Simulation summary

* Hf3Zr2TiN6 in C2/m, +1.2% uniaxial strain along [001]: PBEsol density of states within about 0.4 eV of the Fermi energy 0.335 states/eV per atom, E(ε) − E(0) 1.487 meV per atom, longitudinal stress in uniaxial tension (+) or compression (−) 4.087 GPa
* HfN2Zr in C2/m, #12, C2/m site ordering: rev-vdW-DF2 density of states within about 0.4 eV of the Fermi energy 0.314 states/eV per atom